When scandium monosilicide [Cmcm, #63] (stoichiometric composition) is calculated with RPBE + transition-state theory with r2SCAN vibrations (remark: the same calculation in r2SCAN missed its lab check on diffusion in compounds; a lower path may exist), the Ea of Sc net-transport diffusivity (not tracer) at 300 °C, ∥ c is 4.03 eV, the log10 D_Sc (cm²/s) at 100 °C, ∥ c, net transport, not tracer is -54.8, the log10 D_Sc (cm²/s) at 300 °C, ∥ c, net transport, not tracer is -35.8 and the log10 D_Sc (cm²/s) at 400 °C, ∥ c, net transport, not tracer is -30.5.